Crystal & Space group & Case & Theory & Defect formation energy E^f for a mid-gap Fermi level [eV] \\
\hline
RbLiMoO4 & Cc & interstitial O, in the growth that favours it most & r2SCAN with HSE06 band edges & 2.14 \\